CsScGeBr$_6$ (space group No. 149)
functional: PBEsol
modulus of rigidity (Hill average): 4.60 GPa
Young's modulus (Voigt–Reuss–Hill average): 12.40 GPa
elastic modulus C$_{11}$: 24.49 GPa
elastic modulus C$_{12}$: 13.92 GPa
elastic modulus C$_{13}$: 9.85 GPa

L12 PdCu$_3$ (space group No. 221), point defect $\mathrm{Ir_{Cu}}$, 1/24 substitution
functional: PBEsol
substitutional energy: 0.95 eV

(0001) Ta$_4$Nb$_3$ surface (space group No. 166), 19.8 Å thin film
functional: LDA
remark: doubtful: it includes the strain energy of another functional's geometry
surface energy σ: 2.87 J m-2

D022 NbPd3 (space group I4/mmm), Mg substituting for Pd (site 2 of 2), 1 in 27
functional: HISS
DOS within ~0.4 eV of E$_F$: 0.376 states/eV per atom

Cd$_4$SeTe$_3$ (space group No. 6), point defect $\mathrm{Cd_{Te}}^{×}$ (site 4 of 6), 32-atom supercell, referenced to the pure elements
functional: r2SCAN+D3(BJ)
E$_f$: 3.01 eV

Sr2Co2O5 (space group Cm), Rh substituting for Co (site 1 of 2), 1 in 8
functional: PBEsol
substitutional energy: 0.86 eV

hexagonal chromium disilicide, point defect $\mathrm{Mo_{Si}}$, 1/18 substitution
functional: r²SCAN
cell parameter a: 4.413 Å
c: 6.344 Å
average distance from the dopant site to its 10 nearest neighbors: 2.564 Å
relative variation of the volume per atom: 2.486 %

(11-20) AgInSn surface (space group No. 160), 8.4 Å thin film
functional: r2SCAN+SOC
calculated E$_g$: 0.00 eV

TaMoRuRh$_5$ (space group No. 38)
functional: MACE-MPA-0 (machine-learned potential)
modulus of rigidity (Hill average): 138.9 GPa
Young's modulus (Voigt–Reuss–Hill average): 361.1 GPa
maximum zone-centre vibrational frequency of the computational cell: 234.6 cm^-1
Poisson's ratio (Voigt–Reuss–Hill average): 0.300
polycrystalline longitudinal sound velocity: 6.175 km/s
polycrystalline transverse sound velocity: 3.300 km/s

Cs$_4$ZnAs$_2$ (space group No. 166)
functional: PBEsol
directionally averaged hole effective mass (harmonic mean): 1.056 mₑ
modulus of rigidity (Hill average): 6.04 GPa
Young's modulus (Voigt–Reuss–Hill average): 15.74 GPa
elastic modulus C$_{11}$: 22.68 GPa
elastic modulus C$_{12}$: 9.50 GPa

SnReS$_4$ (space group No. 8)
functional: r2SCAN+D3(BJ)
DOS within ~0.4 eV of E$_F$: 0.277 states/eV per atom
modulus of rigidity (Hill average): 23.22 GPa
Young's modulus (Voigt–Reuss–Hill average): 60.17 GPa
Poisson's ratio (Voigt–Reuss–Hill average): 0.296

Y$_2$ZrN$_3$ (space group No. 164)
functional: vdW-DF3-opt2
remark: doubtful: it includes the strain energy of another functional's geometry
heat of formation: -2.00 eV/atom